Simulation summary

Ba$_{4}$Ir$_{3}$NbO$_{12}$ (space group R-3m) by DFT-r2SCAN -> O 2p orbital occupancy per atom 5.0, oxygen 2p band centre (filled states only, valence band top at zero) -4.17 eV
Sc$_{3}$O$_{2}$N (space group Immm) by DFT-r2SCAN -> Sc 3d orbital occupancy per atom 1.6, Sc 3d-band center vs. E$_{F}$ (occupied states) -4.20 eV, O 2p orbital occupancy per atom 5.0, O 2p-band center vs. E$_{F}$ (occupied states) -7.10 eV, N 2p orbital occupancy per atom 4.2, N 2p-band center vs. E$_{F}$ (occupied states) -4.95 eV